DFT results

the reaction MoCl4(g) + 2 BH3(g) → Mo(s) + 2 BHCl2(g) + 2 H2(g) was studied in optB88-vdW//rev-vdW-DF2 (remark: this method missed its lab check, putting depositions too far uphill), where its electronic reaction energy equals -2.77 eV, its reaction free energy with each gas at 1 bar (200 °C) equals -3.25 eV, its reaction free energy with each gas at 1 bar (300 °C) equals -3.33 eV and its reaction free energy with each gas at 1 bar (400 °C) equals -3.41 eV.

The reaction C2H5* + H* → C2H6(g) (recombinative desorption) at a threefold atom at the trench's edge and the dimer atom that it bears (In-C2H5 and As-H) on β2 phase of the otherwise clean InAs(001)-(2×4) surface (2.96 nm² cell) was studied in r²SCAN+rVV10, where its zero-point correction to the activation barrier equals -0.08 eV and its zero-point correction to the reaction energy (to the separated products) equals 0.07 eV.

Ga on Zn's site in ZnTe (space group F-43m) (charge +1, no free-carrier scattering, 1e20 defects/cm³) was studied in HSE06 (partly with r²SCAN force constants) + T-matrix and Boltzmann transport (remark: the same calculation in r2SCAN missed its lab check on dopants that give free carriers; the defect's scattering is probably a little low), where its reduction of the lattice thermal conductivity at 300 K equals 5.9 % and its added thermal resistivity at 300 K equals 3.5 m K/kW.

Within DFT (r2SCAN), tin diffusing interstitially in cubic trimolybdenum silicide (Mo3Si) (space group Pm-3n) is found to have a Bader charge of Sn (in the lowest state) of -0.31 e, a magnetic moment of Sn (in the lowest state) of 0 μB, a relaxation volume (in the lowest state) of 28.5 Å³ and a shortest Sn-Mo distance (in the lowest state) of 2.78 Å.

cobalt at the Σ19 (331)[1-10] symmetric tilt grain boundary in fcc copper (substituting for Cu, 0.9 solute atoms per nm²) was studied in PBEsol + Landauer transport (remark: the same calculation in r2SCAN missed its lab check on pure metals' clean boundaries; the solute hardly binds there; the solute's site lies off the boundary plane; what a magnetic solute adds depends strongly on the functional; may not be converged), where its specific resistance of one spin channel alone (spin up) equals 0.513 fΩ m² and its specific resistance of one spin channel alone (spin down) equals 0.824 fΩ m².

Within r²SCAN + T-matrix and Boltzmann transport, a magnesium-on-indium substitution (Mg_{In}) in rhombohedral indium gallium zinc oxide (ZnInGaO4) (space group R3m) (ordered model, charge -1, no free-carrier scattering, 1e20 defects/cm³, 300 K, relaxation-time approximation) (remark: this method missed its lab check on dopants that give free carriers; the defect's scattering is probably a little low; the real, disordered material conducts heat much less well) is found to have a phonon mean free path (below which 50% of the heat is carried) of 180 nm.

acid attack by aqueous H3O⁺ on the silicon nitride model cluster SiF3-NHSiH3 with hydrolysis of its Si–N bond (2 further explicit waters, etchant at 1 mol/L, associative path) was studied in ωB97M-V/C-PCM//B3LYP-D4 (remark: this method missed its lab check; the change with temperature is unreliable; ωB97M-V's Si-N barriers are far below those from measured etch rates), where its log10 of the Eyring rate per bond in s⁻¹ (80 °C, 1 mol/L of etchant) equals 2.1 and its log10 of the Eyring rate per bond in s⁻¹ (160 °C, 1 mol/L of etchant) equals 2.5.

Within r²SCAN ΔSCF on r²SCAN+rVV10 geometries, a surface Hf atom (bonded to 5 O, and to O of the adsorbate; 2.0 Å below the adsorbate-free surface's top heavy atom) beside intact adsorbed EtOH on clean amorphous HfO2 (coverage 0.84 per nm²) (remark: its lab check passed, but had no case like this; one small patch, and a learned potential made the glass; at best metastable, as a reacted form is lower; less sure for a transition metal in a compound) is found to have a core-level Hf 4f7/2 binding-energy shift (relative to the substrate's own line) of 0.12 eV, an initial-state part of the Hf 4f7/2 shift (relative to the substrate's own line) of 0.05 eV and a final-state (screening) part of the Hf 4f7/2 shift (relative to the substrate's own line) of 0.07 eV.

Within HSE06 (partly with r²SCAN force constants) + T-matrix and Boltzmann transport, interstitial Mg in rutile GeO2 (space group P42/mnm) (charge +2, no free-carrier scattering, averaged over directions) (remark: the same calculation in r2SCAN missed its lab check on dopants that give free carriers; the defect's scattering is probably a little low) is found to have a lattice thermal conductivity at 300 K (1e17 defects/cm³) of 52.4 W/(m K), a lattice thermal conductivity at 300 K (1e18 defects/cm³) of 52.0 W/(m K), a lattice thermal conductivity at 300 K (1e19 defects/cm³) of 48.4 W/(m K), a lattice thermal conductivity at 300 K (1e20 defects/cm³) of 33.7 W/(m K) and a lattice thermal conductivity at 300 K (1e21 defects/cm³) of 14.9 W/(m K).

the loss of one Cl atom from adsorbed RuCl4 to the Ru(0001) surface, leaving RuCl3* and Cl*, at a boron precoverage of 23.6 atoms per nm² (1.02 nm² cell) was studied in harmonic transition-state theory on optB88-vdW//rev-vdW-DF2 (remark: the same calculation in rev-vdW-DF2 missed its lab check on clean surfaces' barriers; the surface itself rearranges; a bond is so stretched that an adsorbate may be little more than its pieces; an adsorbed state may be short-lived; the layer has a lower arrangement that the search missed; the barrier may be far too high, as the path may not begin at the reactant's lowest pose; the layer rearranges into a higher form than its reference, and a lower one may exist; the search may have missed a lower arrangement of the layer; may be too fast, as any rise to the separated fragments isn't counted), where its log10 of the forward rate constant in s⁻¹ (200 °C) equals 8.0, its log10 of the forward rate constant in s⁻¹ (300 °C) equals 8.9 and its log10 of the forward rate constant in s⁻¹ (400 °C) equals 9.4.

Within DFT (r2SCAN), an O atom (bonded to 2 Ga and 1 Zn; 2.48 Å from the defect) at an O vacancy holding one H (charge -1; as H on metal; the missing O was bonded to 2 Ga and 2 Zn; nearest metals Ga at 1.8 Å, Zn at 2.1 Å, Zn at 2.1 Å, Ga at 2.4 Å and Ga at 3.3 Å) in amorphous ternary oxide containing gallium and zinc in a mole ratio of 2 to 1 (remark: not checked against measurements; a learned potential made the glass; metals trap two of the electrons; includes a lasting rearrangement of the glass; without the cell's charged background, about 0.2 eV higher per unit of positive charge; with the core hole its sign may differ) is found to have an initial-state O 1s binding-energy shift (relative to its element's mean in the defect-free film) of -0.16 eV and an initial-state O 1s binding-energy shift (relative to the same atom without the defect) of -0.33 eV.

B1-phase Zn0.67Mg0.33O with Sc occupying 12.5% of the cation sites and 6.25% of the cation sites vacant for charge compensation (stress-free, one quasi-random Zn23Mg16Sc6O48 cell) was studied in r²SCAN+rVV10 (remark: not checked against measurements), where its lattice constant a equals 4.263 Å.

oxygen vacancy (V_O) in amorphous indium gallium zinc oxide with In:Ga:Zn = 4:2:3 was studied in DD-PBE0 (remark: a learned potential made the glass; not checked against measurements), where its standard deviation over sites of the lowest single-hop barrier (charge +2, the vacancy moves) equals 0.28 eV.

polar orthorhombic (Pca21) ZrO2 with Ce on 12.5% of the cation sites ((111) film at 0% biaxial strain, one quasi-random Zr28Ce4O64 cell, uniform polarization reversal with the polar and spacer layers swapping roles) was studied in DFT (r2SCAN) (remark: the same calculation in r2SCAN+rVV10 missed its lab check; real films switch at far lower fields), where its intrinsic coercive field from the path's steepest slope (forward) equals 6.7 MV/cm and its intrinsic coercive field from the path's steepest slope (backward) equals 5.7 MV/cm.

Within DD-r²SCAN, an oxygen vacancy complexed with a lanthanum-on-hafnium substitution (V_{O}–La_{Hf}) in hafnon (hafnium orthosilicate) (in its lowest form at each charge) (remark: the supercell may bias an open shell's anisotropy; not checked against measurements) is found to have a lowest principal value of the elastic dipole (positive if it expands the crystal) (charge -2, Fermi level at the valence band top) of 14.9 eV, a middle principal value of the elastic dipole (positive if it expands the crystal) (charge -2, Fermi level at the valence band top) of 24.6 eV and a highest principal value of the elastic dipole (positive if it expands the crystal) (charge -2, Fermi level at the valence band top) of 30.1 eV.

Substitutional Zr on the Ta site at the 1/2⟨111⟩ edge dislocation in cubic tantalum metal (Ta) (space group Im-3m) (Burgers vector 1/2⟨111⟩, line along ⟨112⟩, glide plane (110), one defect per 8.0 Å of line) was studied in r²SCAN on PBEsol geometries (remark: this method missed its lab check), where its binding energy to the dislocation (positive if they attract) equals 0.64 eV.